Calculated properties

At the GFN1-xTB (tight binding) level, GeSi₂ in P3̄m1 (under uniaxial strain of -2.4% in the [11̄00] direction) (remark: doubtful: the gap is so narrow that the bands may be inverted) shows a conduction-band effective mass of 0.32 m_0.
According to LDA, Zn₄Ta₂O₉ in P3̄c1 (biaxially strained by +2% in the (101̄0) plane) has a conduction-band effective mass of 0.49 m_0.
According to TPSS, SnWO₅ in Cc (under uniaxial strain of -1% in the [010] direction) (remark: doubtful) has a conduction-band effective mass of 1.38 m_0.
According to GLLB-SC, vacancy-ordered double perovskite Cs₂TeCl₆ in Fm3̄m (biaxially strained by -1% in the (001) plane) has a conduction-band effective mass of 0.79 m_0.
According to rev-vdW-DF2, an isolated sheet of GaTe (both in-plane lattice constants changed by +0.75%) has a conduction-band effective mass of 0.29 m_0.
According to PBE, ilmenite-type MgSnO₃ has a conduction-band effective mass of 0.30 m_0.
According to r²SCAN+rVV10, HfSnSSe₃ in P3m1 has a conduction-band effective mass of 0.41 m_0.
At the GLLB-SC level, GeSiO₄ in Cmmm (at a pressure of 2 GPa) shows a conduction-band effective mass of 0.37 m_0.
At the r2SCAN level, Ge₄N₄OS in Cm shows a conduction-band effective mass of 0.29 m_0.
At the r2SCAN level, CdHgZnTe3 in Imm2 (-3% biaxial strain in the (001) plane) shows a conduction-band effective mass of 0.06 m_0.
At the PBE level, BaCaTi₂O₆ in Pmm2 shows a conduction-band effective mass of 0.68 m_0.
According to PBE, RbNaH₂O₂ in Pm has a conduction-band effective mass of 0.53 m_0.
According to PBE, Zn4SSeTe2 in P3m1 has a conduction-band effective mass of 0.09 m_0.
According to PBE, PbCaTiSnO₆ in I4̄ has a conduction-band effective mass of 0.60 m_0.
According to PBE, Pb₂SnTiO₆ in P4/mmm (at a pressure of 4 GPa) (remark: doubtful) has a conduction-band effective mass of 0.69 m_0.
At the PBE level, AlInO₃ in R3̄c shows a conduction-band effective mass of 0.27 m_0.
According to r2SCAN, Sn₃SiO₈ in C2/m (biaxially strained by -1% in the (001) plane) has a conduction-band effective mass of 0.26 m_0.
At the rVV10 level, Sn₄S₂TeSe in Pm (biaxially strained by +1.2% in the (001) plane) (remark: doubtful: the k-points may have missed a band edge, or a crossing of bands) shows a conduction-band effective mass of 0.36 m_0.
At the GLLB-SC level, SnO₂ in C2/c shows a conduction-band effective mass of 0.35 m_0. When SnO2 (P42/mnm) is measured, the electron mass is 0.3 m_e (density-of-states).
According to PBE, LiO in P6̄2m has a conduction-band effective mass of 0.80 m_0.
According to PBE+D3(BJ), InGa₂Al₂As₅ in I4̄m2 (+3% biaxial strain in (001), no Poisson relaxation) (remark: doubtful: the gap is so narrow that the bands may be inverted) has a conduction-band effective mass of 0.03 m_0.
At the RPBE level, ScBi₂GaO₆ in R3 (cell parameters taken from ScBi₂AlO₆) shows a conduction-band effective mass of 0.63 m_0.
According to PBE, InGaO₃ in Cm (under uniaxial strain of +1% in the [010] direction) has a conduction-band effective mass of 0.18 m_0.
According to PBEsol, delafossite InCuO₂ in R3̄m (at a pressure of 1.5 GPa) has a conduction-band effective mass of 0.49 m_0.
At the LDA level, CaZnO₂ in P4̄m2 shows a conduction-band effective mass of 0.32 m_0.
According to PBEsol, NaNbO₃ in R3m has a conduction-band effective mass of 0.68 m_0.
At the rev-vdW-DF2 level, ZrWO₅ in Pm (biaxially strained by +1% in the (001) plane) shows a conduction-band effective mass of 0.67 m_0.
At the PBEsol level, KNaMgF4 in I4mm (-2.4% biaxial strain in the (001) plane) shows a conduction-band effective mass of 0.57 m_0.
At the PBE+D3(BJ) level, SnMgO₂ in P4mm shows a conduction-band effective mass of 0.51 m_0.
According to PBEsol, In₂Ga₃AlN₆ in Cm has a conduction-band effective mass of 0.11 m_0.
At the PBE+D3 level, Mg₅ZnO₆ in C2/m shows a conduction-band effective mass of 0.33 m_0.
According to LDA, Sc₃InN₄ in Cmmm (biaxially strained by +1.2% in the (001) plane) has a conduction-band effective mass of 0.26 m_0.